- MgB4 in Pnma, Fe atom occupying a B lattice site (6-fold site), 1-in-32 replacement: r²SCAN M_tot per cell 1 μ_B, largest on-site spin moment 0.620 μ_B